Calculated properties

With DFT (LDA), we obtain for polar orthorhombic (Pca21) Hf0.75Zr0.25O2 with Gd on 12.5% of the cation sites and compensating vacancies on 3.12% of the O sites (stress-free, one quasi-random Hf21Zr7Gd4O62 cell) a one third of the trace of the static dielectric tensor at fixed strain of 23.3, an εa at fixed strain (static, long axis) of 20.4, a static dielectric constant along b at fixed strain of 23.9 and an ε33^S (static, polar axis c) of 25.7. With PBEsol on rescaled r2SCAN geometries, we obtain for an unsupported nanowire of diameter 0.83 nm with its axis along [100], made of cubic Nb3Al (Pm-3n) (16-atom Al4Nb12 repeat unit) (remark: this method missed its lab check on elements' work functions) an electron work function of 3.90 eV. With ωB97M-V/C-PCM//B3LYP-D4, we obtain for the aqueous cleavage of the Si-N bond of Si(NHSiH3)2(NH2)-NHSiH3 (a cluster model of silicon nitride) by HF (3 further explicit waters, etchant at 1 mol/L, associative path) (remark: this method missed its lab check) a relative Gibbs energy of intermediate 4 (adduct, 25 °C, separated reactants taken as zero) of -5.7 kJ/mol and a fourth transition-state free energy with respect to infinitely separated reactants (silicon–nitrogen bond cleavage, 25 °C) of -3.2 kJ/mol. With ωB97M-V//r2SCAN+rVV10, we obtain for the reaction O-H* + SiH3(NiPr2) → O-SiH3* + HNiPr2 (first ligand exchange) on amorphous Al2O3 surface with an OH density of 7.2 nm⁻² (A = 1.11 nm² per surface cell) (remark: r2SCAN+rVV10 missed its lab check on barriers; one patch of a glass that a learned potential made) an energy barrier measured from the adsorbed state of 0.36 eV, an apparent activation energy (TS relative to the separated reactants) of -0.59 eV, a barrier for the back reaction of the adsorbed products of 0.63 eV and an overall barrier height, largest energy difference between any state and a later, higher one, counting desorption of 0.47 eV. With ωB97M-V//ωB97X-D3(BJ), we obtain for the gas-phase abstraction Rh(EtCp)(chd) + OH → Rh(cyclo[C(CHCH3)CHCHCHCH])(chd) + H2O (chd: 1,3-cyclohexadiene) (remark: this method missed its lab check on transition metals' reaction enthalpies) a heat of reaction ΔH at 298 K of -115.9 kJ/mol, a reaction Gibbs free energy (T = 100 °C, p = 1 bar) of -125.1 kJ/mol, a reaction Gibbs free energy (T = 200 °C, p = 1 bar) of -127.5 kJ/mol, a reaction Gibbs free energy (T = 300 °C, p = 1 bar) of -129.8 kJ/mol and a reaction Gibbs free energy (T = 400 °C, p = 1 bar) of -132.1 kJ/mol. With DFT-HSE06, we obtain for zirconium-site barium (Ba_Zr) in baddeleyite (ZrO2) (net magnetization 1 μB (q = -1), 0 μB (q = -2)) (remark: one charge is never the lowest (negative U)) a mass-weighted atomic displacement between the relaxed -1 and -2 charge states of 4.02 amu^½ Å and a max. atomic displacement, -1/-2 of 0.34 angstrom. Calculations on an O atom (bonded to 1 In, 1 Ga and 1 Zn; 3.79 Å from the defect) at an O vacancy with one H 2.5 Å away (charge -1; as H on metal; the missing O was bonded to 2 In, 1 Ga and 1 Zn; the metals nearest to the vacant site are In at 1.8 Å, In at 1.9 Å, Ga at 2.3 Å, Zn at 2.5 Å and Zn at 3.7 Å) in amorphous mixed oxide of indium, gallium and zinc in the atomic proportions 1:3:2 with DFT-r2SCAN (remark: such values missed their lab check; a learned potential made the glass; metals trap two of the electrons, and in HSE06 such forms are almost never as stable as charge +1) yield an electric quadrupole coupling constant C_Q of the O-17 nucleus of 3.97 MHz and an asymmetry parameter η of the electric field gradient tensor of 0.33. Calculations on an ordered monolayer of the thiol C12H23F3S (R-SH → RS* + ½ H2, R = 12,12,12-trifluorododecyl) on adsorbate-free Ni(111) surface (coverage 4.81 molecules nm⁻², 1 per surface cell) with optB88-vdW on rev-vdW-DF2 geometries (remark: not checked against measurements) yield a reaction energy per molecule relative to the uncoated surface and gas-phase molecules (negative = favorable) of -3.03 eV. Calculations on a-Sn-Zn-O (Sn:Zn = 1:1) containing an H_i defect (Δμ = 0 relative to ½H2, EF = CBM, sample 6 with 155 atoms) with HISS (remark: a learned potential made the glass; not checked against measurements; includes a lasting rearrangement of the glass) yield a defect formation energy at the lowest-energy site (q = -1, OH beside two trapped electrons) of 0.40 eV. Calculations on Os migration by the vacancy mechanism in MoP (P-6m2) (on Mo's site, paired with a vacancy of Mo) with DFT-r2SCAN (remark: a structure wasn't relaxed in its final electronic state) yield a Bader charge of Os in the lowest-energy configuration of -0.03 e, an Os magnetic moment in the lowest-energy configuration of 0 μ_B, a ground-state relaxation volume of -4.6 Å^3, a closest Os-P contact in the lowest-energy structure of 2.45 angstrom and a closest Os-Mo contact in the lowest-energy structure of 3.14 angstrom. Calculations on Cd on Si's site in zinc-blende SiGe (F-43m) (an ordered alloy, charge 0, spin 1, about C3v symmetry, nucleus: Ge with 3 Si at 2.37 Å and 1 Cd at 2.50 Å, 4.21 Å from the atom with the most spin) with DFT-HSE06 (remark: the ground state is unsure; probably depends on the cell's size; rough, as it's sensitive to the k-mesh; the isotropic part lacks core polarization) yield an isotropic component of the germanium-73 hyperfine tensor of 4.82 MHz and an anisotropic ⁷³Ge hyperfine coupling constant b (A∥ = a + 2b) of 0.36 MHz. Calculations on selenium-site tin (Sn_Se) in cubic ordered Mg0.25Zn0.75Se (P-43m) (alloy with an ordered atomic arrangement) with DFT-HSE06 (remark: a charge may not be stable) yield a PL FWHM (300 K, electron capture, initial charge +1) of 0.39 eV. With RPBE//r2SCAN+rVV10, we obtain for the reaction O-AlMeCl* + H2O → O-AlMe(OH)* + HCl (co-reactant's ligand exchange; following O-H* + AlMe2Cl → O-AlMeCl* + CH4; the grafted Al is bonded to one O and one OH of the surface) on low-cristobalite SiO2(101) carrying 4.9 single (Q³) SiOH groups per 100 Å² (in-plane supercell area of 1.63 nm²) (remark: not checked against measurements) an energy of reaction ΔEr (reactants and products both separated) of 0.12 eV, a reaction energy from isolated reactants to adsorbed products (before desorption) of 0.05 eV and a ΔE_des (gaseous product) of 0.07 eV. Calculations on one Re adatom on free-standing monolayer 1H-MoS2 with three vacant S columns around one ring with HSE06+rVV10 on r2SCAN+rVV10 geometries (remark: not checked against measurements; a trap on the path costs more to leave; leaving the opening costs more) yield a permeation barrier across the sheet, referenced to the landing site of 0.89 eV. With binary-encounter-Bethe (BEB) theory on G0W0 levels//ωB97X-D3(BJ), we obtain for gaseous H2O2 (name: hydrogen peroxide) (remark: this method missed its lab check) a peak total electron-impact ionisation cross-section of 4.16 Å². Calculations on an isolated Re adatom on the bare AlN(10-10) surface with HSE06//r2SCAN+rVV10 (remark: the same calculation in r2SCAN+rVV10 missed its lab check on barriers; assumes that the spin changes freely along the path; functionals disagree on its spin) yield a hopping barrier along the easiest diffusion direction of 0.216 eV and a hopping diffusion barrier along the second easiest direction of 1.264 eV.